PBEsol gives a neutral Cu-on-Rh antisite in ScRhCuSi2 [I-4m2] (25-atom cell, from the pure elements) an E_f of 1.03 eV.

PBEsol gives a neutral O interstitial in SrCu2B2O6 [I4/mcm] (44-atom cell, from the pure elements) (remark: not the ground state) an E_f of 0.31 eV.

LAK predicts that the Vac_O⁰ defect in ScAcTeO₆ [P312] (27-atom cell, from the pure elements) (remark: doubtful: it includes the strain energy of another functional's geometry) has an E_f of 3.75 eV.

HSE06 gives the Vac_O⁰ defect (4-fold site) in TiIn₂O₅ [Cmcm] (32-atom cell, from the pure elements) an E_f of 3.90 eV.